Calculated properties

crystal  symmetry  method  G_H [GPa]  Young's modulus (Voigt–Reuss–Hill average) [GPa]  C11 [GPa]  C12 [GPa]  C13 [GPa]  C33 [GPa]
CuGaBr4  I-4  SevenNet-0 (machine-learned potential)  4.35  10.54  10.44  0.75  6.15  12.70